Simulation summary

Task: estimate the ωB97M-V/SMD//B3LYP-D4 with 12 explicit outer waters result for the aqueous equilibrium [Ca(H2O)8]²⁺ + Br⁻ ⇌ [CaBr(H2O)6]⁺ + 2 H2O (remark: this method missed its lab check; the method's mean absolute error on like measurements is 2.5 log units; a species may have a lower form).
Answer: log10 of the complex formation constant at 25 °C -2.4 and ΔG° of reaction at 25 °C 13.7 kJ mol⁻¹

Task: estimate the DFT-r2SCAN result for Zn diffusing by the vacancy mechanism in Al3Ni2 (space group P-3m1) (on Ni's site, paired with a vacancy of Ni) (remark: this method missed its lab check; an upper bound).
Answer: activation energy of diffusion at a fixed vacancy concentration 2.85 eV

Q: What does HSE06-D3(BJ)//r2SCAN+rVV10 give for the reaction C2H5* + H* → C2H6(g) (recombinative desorption) at an adatom and the nearest rest atom (N-C2H5 and In-H) on 2×2-reconstructed InN(0001) with N adatoms and H termination outside the reaction site (1.30 nm² cell) (remark: not checked against measurements; a structure isn't fully relaxed)?
A: The overall reaction energy, products separated is 2.01 eV and the product desorption energy is 0.43 eV.

Q: What does r2SCAN+rVV10 on rescaled PBEsol geometries give for germanium as a solute on the (100) face of copper (space group Fm-3m) (unreconstructed, with the step along [011], on the vicinal (9 -1 1) surface with terraces 11.4 Å wide, one Ge per 7.6 Å of step) (remark: this method missed its lab check)?
A: The E_terrace − E_step (total energies at the most stable site of each kind, positive if the step is preferred) is 0.19 eV, the change in step formation energy per unit length when Ge moves from a terrace site to a step site is -26 meV/Å, the base-10 logarithm of the occupation of the most favourable step site relative to the most favourable terrace site (dilute Boltzmann approximation, 25 °C) is 3.3, the base-10 logarithm of the occupation of the most favourable step site relative to the most favourable terrace site (dilute Boltzmann approximation, 200 °C) is 2.1 and the base-10 logarithm of the occupation of the most favourable step site relative to the most favourable terrace site (dilute Boltzmann approximation, 400 °C) is 1.4.

Task: estimate the r2SCAN molecular dynamics result for one impact of a neutral 35 eV Ar atom on GaN(0001), with three Cl for every four top Ga atoms (incident along the normal, on a line that passes 1.42 Å from Cl 1.8 Å above the top and 0.16 Å from Ga 0.1 Å below the top, slab at 0 K, depths below the host's highest atom, negative above it) (remark: one trajectory, not a mean).
Answer: depth coordinate of the projectile at time 34.6 fs -1.44 Å, depth coordinate of the projectile at time 39.3 fs -1.13 Å, depth coordinate of the projectile at time 58.1 fs -0.88 Å, depth coordinate of the projectile at time 108.5 fs -2.59 Å, depth coordinate of the projectile at time 147.5 fs -4.33 Å and depth coordinate of the projectile at time 172.2 fs -5.53 Å

Q: What does DFT-r2SCAN give for an O atom (bonded to 3 In; 3.38 Å from the defect) at an O vacancy (charge 0; the missing O was bonded to 4 In; nearest metals In at 1.4 Å, In at 2.0 Å, In at 2.4 Å, In at 2.8 Å and Zn at 3.7 Å) in a-InZnO (In:Zn = 2:1) (remark: not checked against measurements; a learned potential made the glass; with the core hole its sign may differ)?
A: The O 1s binding energy shift in the initial-state approximation, relative to the O mean in the pristine film is 0.32 eV and the initial-state contribution to the O 1s binding energy shift, referenced to the same atom with no defect present is 0.15 eV.

Q: What does r2SCAN on r2SCAN+rVV10 geometries give for a Cl atom (bonded to Ta; Cl-Ta 2.22 Å) of intact adsorbed TaCl5 on bare β-Si3N4(0001) (coverage 0.67 per nm²) (remark: the surface is metastable, as it has a lower form; partly dissociated, with a bond stretched by over 18%; less sure, as electrons probably drifted into a level that the hole pulls down)?
A: The Bader charge on Cl in the core-hole state, including the charge of the hole is 0.12 e and the adsorbate Bader electron gain in the core-hole state (overstates charge transfer) is 0.34.

Q: What does HISS give for substitutional Cl at the O site in a-InGaZnO with In:Ga:Zn = 5:1:6 (remark: a learned potential made the glass; not checked against measurements; some of the neutral vacancies are shallow in r2SCAN, and may ionise in a larger cell)?
A: The standard deviation over sites of the Fermi level, counted upwards from the conduction band minimum, at which the ion takes two electrons and parts into a neutral O vacancy and a distant ion (charge +1) is 0.40 eV.

Task: estimate the ωB97X-D3(BJ) result for gas-phase protolytic ligand exchange between RhCl(PF3)2 and CH3CH(CH3)OH forming Rh(CH3CH(CH3)O)(PF3)2 and HCl.
Answer: r(Rh–Cl) of the reacting bond in the first reactant 2.26 Å, Mayer bond index for the Rh-Cl bond that reacts in the first reactant 0.86, Hirshfeld charge q_Rh in reactant 1 0.13 e, length of the reacting H–O bond in the second reactant 0.96 Å and Mayer bond order of the reacting H-O bond in the second reactant 0.98

Task: estimate the PBEsol ΔSCF on r2SCAN+rVV10 geometries result for an O atom (bonded to C, and to Al of the surface; O-C 1.33 Å, O-surface Al 1.77 Å; one of 2 alike) of intact adsorbed Mo(CO)6 on bare AlN(10-10) (coverage 1.08 per nm²) (remark: not checked against measurements; a bond of the surface opens).
Answer: shift in O 1s binding energy from O bonded to C in gaseous hexacarbonylmolybdenum -3.68 eV

Task: estimate the LAK on r2SCAN geometries result for a Ga atom (neighbours O at 1.81, 1.82, 1.82 and 1.90 Å; nearest metal Ga at 2.67 Å; 2.28 Å from the defect) at interstitial H (charge +1; as a hydroxyl; nearest metals Ga at 2.3 Å, In at 2.6 Å, Ga at 2.7 Å, In at 2.9 Å and In at 2.9 Å) in a-InGaO (In:Ga = 1:5) (remark: such values missed their lab check; a learned potential made the glass; the sign means little, as η is near 1).
Answer: ⁷¹Ga C_Q -20.5 MHz and η (EFG) 0.98

Task: estimate the DFT (LDA) result for the SnS-type SiSe monolayer (uniform polarization reversal at fixed lattice) (remark: not checked against measurements; the gap closes away from the polar form, so it's sensitive to the k-mesh).
Answer: transition barrier between opposite polarization states 43.84 meV per 4-atom cell

Q: What does DFT-r2SCAN give for an O atom (bonded to 1 Ga and 3 Zn; 4.00 Å from the defect) at interstitial H (charge +1; as a hydroxyl; nearest metals Zn at 2.3 Å, Zn at 2.4 Å, Ga at 2.5 Å, Zn at 2.5 Å and Zn at 2.5 Å) in amorphous Ga-Zn oxide (Ga:Zn = 1:2) (remark: not checked against measurements; a learned potential made the glass; without the cell's charged background, about 0.2 eV higher per unit of positive charge; with the core hole its sign may differ)?
A: The O 1s binding energy shift in the initial-state approximation, relative to the O mean in the pristine film is 0.92 eV and the initial-state contribution to the O 1s binding energy shift, referenced to the same atom with no defect present is 0.23 eV.

Task: estimate the PBEsol on r2SCAN+rVV10 geometries result for a freestanding Hf0.5Zr0.5O2 membrane with (-111) faces and 6 cation layers, derived from the monoclinic P21/c polymorph (Hf and Zr in alternate planes, with 2 H2O taken up on each face, doped with 1 La for Hf and 1 interstitial H per 44 Å² cell, dopants in the second cation layer at the face with the higher vacuum level before doping) (remark: the same calculation in r2SCAN+rVV10 missed its lab check).
Answer: E_seg vs. slab center (negative favors segregation) -0.084 eV per La

Q: What does DFT (LDA) give for tetragonal (P42/nmc) HfO2 with Se on 3.12% of the anion sites (stress-free, Hf32O62Se2 cell) (remark: not checked against measurements; the tetragonal cell is distorted, and is tetragonal only on average)?
A: The shortest axis of the pseudocubic unit cell is 5.059 Å, the intermediate pseudocubic lattice constant is 5.082 Å and the long-axis lattice parameter of the pseudocubic cell is 5.192 Å.

Task: estimate the RPBE on rescaled r2SCAN geometries result for Br(i) migration in rhodium aluminide (space group Pm-3m) (remark: not checked against measurements; the small cell strains the interstitial, raising its energy; the small cell strains the saddle, raising its energy).
Answer: migration barrier for 3D diffusion without ZPE correction 0.63 eV and migration energy E_m for three-dimensional diffusion including r2SCAN ZPE 0.62 eV

Q: What does DFT-PBEsol give for the band of the bend of CH bonded to two C and Ru (the 3rd highest in wavenumber of 3 such; 5 modes per cell) at the reacting site before the step O-Ru(EtCp)* + N2H4 → O-Ru(NHNH2)* + EtCpH (earlier: Ru(EtCp)(dmpd) binds at O-H and loses dmpd as Hdmpd; dmpd = 2,4-dimethylpentadienyl) on low-cristobalite SiO2(101) (single-silanol coverage: 4.9 nm⁻²) (1.6 nm² cell) (remark: such values missed their lab check in r2SCAN+rVV10; another conformer than in r2SCAN+rVV10)?
A: The harmonic freq. (intensity-weighted avg.) is 827 cm-1.

Task: estimate the DFT-r2SCAN result for a Zn atom (bonded to 4 O; 2.67 Å from the defect) at interstitial H (charge -1; as a hydroxyl; nearest metals Zn at 2.4 Å, Ga at 2.5 Å, In at 2.6 Å, Zn at 2.7 Å and Zn at 2.7 Å) in In-Ga-Zn oxide (amorphous, 1:4:1 metal atomic ratio) (remark: not checked against measurements; a learned potential made the glass; it may ionize in a larger cell; metals trap two of the electrons, and in HSE06 such forms are almost never as stable as charge +1; without the cell's charged background, about 0.2 eV higher per unit of positive charge; with the core hole its sign may differ).
Answer: Zn 1s binding energy shift in the initial-state approximation, relative to the Zn mean in the pristine film 0.07 eV and initial-state contribution to the Zn 1s binding energy shift, referenced to the same atom with no defect present -0.21 eV

Task: estimate the all-electron r2SCAN ΔSCF on r2SCAN+rVV10 geometries result for a Mo atom (bonded to 2 O and 2 Cl) of gaseous dichlorodioxomolybdenum (MoO2Cl2) (isolated molecule) (remark: its lab check passed, but lacked some of these elements; less sure for a transition metal in a compound).
Answer: Mo 3d5/2 XPS binding-energy shift relative to Mo bonded to 6 C in gas-phase molybdenum hexacarbonyl 4.74 eV

Task: estimate the rev-vdW-DF2 result for hydrogen transfer to the surface (SiH3N(CH3)2* → SiH2N(CH3)2* + H*) on Si-terminated TaSi2(10-12) with an initial Si adatom density of 11.8 nm⁻² (1.53 nm² cell) (remark: the saddle has no imaginary mode on a rigid slab).
Answer: TS Si···H distance (bond cleavage) 1.63 Å, net Bader charge of the adsorbate at the transition state -0.40 e and zero-point energy correction to the forward activation energy -0.07 eV

Q: What does binary-encounter-Bethe (BEB) theory on G0W0 levels//ωB97X-D3(BJ) give for gaseous Sn(OH)(dmamp) (name: (1-dimethylamino-2-methyl-2-propoxo)(hydroxo)tin) (remark: not checked against measurements)?
A: The ionization rate constant K_iz for Maxwellian electrons at T_e = 2 eV is 8.5e-16 m³/s, the ionization rate constant K_iz for Maxwellian electrons at T_e = 3 eV is 6.2e-15 m³/s, the ionization rate constant K_iz for Maxwellian electrons at T_e = 5 eV is 3.8e-14 m³/s and the ionization rate constant K_iz for Maxwellian electrons at T_e = 10 eV is 1.9e-13 m³/s.

Q: What does r2SCAN + harmonic transition-state theory give for O(i) migration in cobalt disilicide (space group Fm-3m) (under 1 bar each of H2O and H2, as if the solution stayed dilute and no compound formed) (remark: not checked against measurements; one saddle of the network is mostly a move of host atoms, with an assumed prefactor; one hop wasn't confirmed by a DFT saddle, so a barrier may be higher)?
A: The log₁₀ of the permeability Φ (atoms m⁻¹ s⁻¹) at 100 °C is -12.2, the log₁₀ of the permeability Φ (atoms m⁻¹ s⁻¹) at 400 °C is 2.5 and the log₁₀ of the permeability Φ (atoms m⁻¹ s⁻¹) at 800 °C is 9.6.

Q: What does DD-RSH-CAM give for Na substituting for Si in silicon carbodiimide nitride (space group Aea2)?
A: The distance between Na and its nearest neighbor N in the +3 charge state is 2.45 Å, the distance of the Na atom from the lattice site, charge +3 is 3.18 Å, the distance between Na and its nearest neighbor N in the 0 charge state is 2.36 Å, the distance of the Na atom from the lattice site, charge 0 is 1.86 Å, the distance between Na and its nearest neighbor N in the -1 charge state is 2.27 Å and the distance of the Na atom from the lattice site, charge -1 is 0.94 Å.

Task: estimate the HSE06 ΔSCF on r2SCAN geometries result for Pt substituting for Ga in monoclinic gallium sesquioxide (charge -1, on the Ga site with 6 O at 1.94 to 2.07 Å, atom: O with 3 Ga at 1.88 to 2.08 Å and 1 Pt at 2.07 Å, 2.1 Å from the defect) (remark: such values missed their lab check).
Answer: O 1s core-level shift relative to the same site in the perfect crystal -0.03 eV and O 1s core-level shift with respect to the site-averaged pristine bulk value 0.07 eV

Task: estimate the RPBE result for an individual Sb adatom at the Pd(111) B-step with triangular microfacets (remark: the slab's magnetism may be an artefact).
Answer: ΔE(terrace → step foot) -0.797 eV

Task: estimate the HSE06 ΔSCF on r2SCAN+rVV10 geometries result for a Si atom (bonded to H and 3 C) of intact adsorbed SiHMe3 on amorphous HfO2 with a surface fluorine density of 6.7 nm⁻² (coverage 0.84 per nm²) (remark: not checked against measurements; one small patch, and a learned potential made the glass; the surface is metastable, as it has a lower form).
Answer: core-level Si 2p3/2 binding-energy shift (relative to Si bonded to H and 3 C in gaseous SiHMe3) 0.44 eV

Task: estimate the optB86b-vdW on r2SCAN geometries result for Sc diffusing by the vacancy mechanism in dititanium nitride (space group P42/mnm) (on Ti's site, paired with a vacancy of Ti) (remark: not checked against measurements).
Answer: solute–vacancy binding energy (positive = attractive) 0.07 eV

Q: What does ωB97X-D3(BJ) give for an intermediate of the gas-phase ligand exchange Ta((CH3)3CN)(N(CH3)2)3 + SiH2Cl2 → Ta((CH3)3CN)(N(CH3)2)2Cl + SiH2ClN(CH3)2 (singlet, with both the old and the new bonds)?
A: The scissile Ta–N bond distance is 2.21 Å, the MBO(Ta–N) for the bond broken during the reaction is 0.52, the scissile Si–Cl bond distance is 2.18 Å, the MBO(Si–Cl) for the bond broken during the reaction is 0.82, the r(Ta–Cl) for the bond made in the reaction is 2.67 Å and the tantalum-chlorine bond order from Mayer analysis for the bond that the reaction forms is 0.40.

Q: What does DFT-PBEsol give for h-BN-like ZnO with 4.17% Sn and 4.17% compensating vacancies on the cation sublattice, constrained to be planar (stress-free, one quasi-random Zn44Sn2O48 cell) (remark: not checked against measurements)?
A: The a-axis length is 3.418 Å and the c-axis length is 4.511 Å.

Q: What does HSE06 on r2SCAN+rVV10 geometries give for HfO2 (polar orthorhombic Pca2₁) doped with Eu on 6.25% of the cation sublattice and charge-balanced by vacancies on 1.56% of O sites (stress-free, one quasi-random Hf30Eu2O63 cell, lowest unconstrained path found for polarization reversal in 32 formula units) (remark: 4f levels left out)?
A: The theoretical bandgap (at the transition state) is 5.04 eV.

Q: What does LC-ωPBE-D3(BJ)/SMD//B3LYP-D4 with no outer waters and a literature proton hydration energy give for the aqueous equilibrium [TiF(H2O)5]²⁺ ⇌ [TiF(OH)(H2O)4]⁺ + H⁺ (remark: the same calculation in ωB97M-V/SMD missed its lab check; the method's mean absolute error on like measurements is 4.1 log units)?
A: The ionisation constant pKa at 25 °C is 3.5.

Task: estimate the RPBE//rev-vdW-DF2 result for atomic H adsorbed on Al-terminated θ-CuAl2(001) precovered with 2.2 dmap per nm² (1.83 nm² cell, dmap: 1-dimethylamino-2-propoxide) (remark: the same calculation in rev-vdW-DF2 missed its lab check on clean surfaces; the surface itself rearranges).
Answer: energy of formation from H2(g) -0.19 eV